| Compound | Space group | System | Method | Remark | Result |
|---|---|---|---|---|---|
| orthorhombic Cd6 Se5 Te1 | Pmm2 | neutral oxygen interstitial, 24-atom simulation cell | HSE | - | theoretical largest energy gap near the Fermi level 1.357 eV; theoretical electronic gap between occupied and empty levels 1.357 eV |
| α-PbO2-type SnO2 | Pbcn | Mn substituting for Sn, 25% Mn | optB86b-vdW+U+SOC | - | total spin magnetic moment of the cell 2.999 μB; maximum local spin moment 3.015 μB; largest single-atom μ_orb (magnitude) 0.024 μB |
| tetragonal Ba6 In4 O10 Se1 Te1 | I4/mmm | - | r²SCAN | - | volume per atom 19 Å3/atom |
| RbSrCl2Br | P4/mbm | (101) surface, 9.4 Å film | LAK | doubtful: it includes the strain energy of another functional's geometry | γ_surf 0.3 J/m² |
| monoclinic As1 O12 Sb3 Zn6 | Pc | - | GGA-PBEsol | - | m_e* 2.08 m_e |
| Ca2LaAg2Ge2 | R-3m | - | PET-OMat-S (machine-learned potential) | - | ΔH_f -0.5 eV/atom |
| hexagonal Al1 Pt1 Zn2 | P6₃/mmc | tin atom occupying an aluminum lattice site, 1 out of 8 | AM05 | - | average DOS within approximately ±0.4 eV of the Fermi level 0.214 states/eV per atom |
| CuPS3 | C2/m | - | MACE-MPA-0 (machine-learned potential) | - | volume per atom 22 Å3/atom |
| monoclinic Al1 As7 Ga2 In4 | Cm | neutral gallium vacancy defect (site 1 of 2), 42-atom simulation cell | r²SCAN | - | average outward movement of the atoms coordinating the defect site -0.565 Å; largest displacement magnitude among host-lattice atoms 2.146 Å |
| thortveitite (Sc2Si2O7) | C2/m | V substituting for Si, 1 in 8 | r2SCAN+rVV10 | - | total spin magnetic moment of the cell 1 μB; maximum local spin moment 0.779 μB |
| La2Ru3RhGe4 | P-4m2 | - | LDA | - | average DOS within approximately ±0.4 eV of the Fermi level 0.474 states/eV per atom |
| tetragonal Mo5 Ta2 | I4/mmm | - | GGA-PBEsol | - | volume per atom 16 Å3/atom |
| Sr2Zn7In | P-4m2 | neutral Sr vacancy, 30-atom cell, from the pure elements | PET-OMat-S (machine-learned potential) | - | defect formation enthalpy ΔH_f 2.6 eV |
| tetragonal Ag1 Co1 Zr4 | P4/mcc | - | EAM (force field) | - | Hill-averaged shear modulus G_H 22.93 GPa; aggregate Young's modulus Y (VRH) 64.37 GPa; C11 128.7 GPa; C12 118.0 GPa; C13 89.37 GPa; C33 153.7 GPa |
| rhombohedral Ba3 O6 Sb1 | R-3 | neutral interstitial oxygen, 30-atom simulation cell | HSE | - | average DOS within approximately ±0.4 eV of the Fermi level 0.410 states/eV per atom |
| tetragonal Ba1 Mn2 Sn2 | I4/mmm | - | PBEsol+DMFT | - | largest paramagnetic-state d-shell local moment at long times 3.564 μB; largest instantaneous d-electron local moment 3.691 μB |
| tetragonal Fe4 Ru1 Zr5 | P4/mmm | (110) facet, d_slab = 6.7 Å | HSE | doubtful | WF 4.2 eV |
| tetragonal Ag1 Ca1 Cu4 | I-4m2 | - | HSE | - | bulk modulus B_0 80 GPa |
| monoclinic Ga1 In1 S1 Se1 | P2/m | cadmium atom occupying an indium lattice site, 1 out of 8 | LDA | doubtful: it includes the strain energy of another functional's geometry | substitution energy 0.9 eV |
| rhombohedral Al4 La1 Pd2 Ru1 | R-3m | neutral aluminum-on-lanthanum antisite, 32-atom supercell, elemental reference states | r2SCAN+SOC | doubtful: it includes the strain energy of another functional's geometry | defect formation enthalpy ΔH_f 3.3 eV |
| rhombohedral Fe8 Sc3 Ti1 | R3m | neutral iron vacancy defect (site 4 of 4), 36-atom supercell, elemental reference states | SOGGA | doubtful: it includes the strain energy of another functional's geometry | defect formation enthalpy ΔH_f 3.1 eV |
| trigonal Al3 Cu3 Ir2 | P3m1 | (11-20) facet, d_slab = 10.4 Å | BEEF-vdW | - | WF 4.9 eV |
| orthorhombic Ga2 Mg3 Pd3 | Cmcm | (010) facet, d_slab = 9.9 Å | r²SCAN | - | average DOS within approximately ±0.2 eV of the Fermi level 0.333 states/eV per atom |
| α-CuAlBr₄ | - | - | r²SCAN | - | ΔH_f -1.1 eV/atom |